Task: estimate the r2SCAN with the coupling to phonons result for SrSi2 (P-3m1) (spin-orbit: if heavy).
Answer: electronic heat capacity coefficient calculated with r2SCAN, after any correction for spin-orbit interaction 1.46 mJ/(mol K²)

Q: What does r2SCAN+rVV10 give for CuRbTeS3 (Pbca)?
A: The rigidity modulus is 16 GPa and the modulus of elasticity in tension is 39 GPa.

Task: estimate the HSE result for BiLuTeO6 (P212121).
Answer: calculated band gap 4.5 eV

Q: What does HSE give for AlCa4NaAs4 (Cm)?
A: The calculated band gap is 1.6 eV.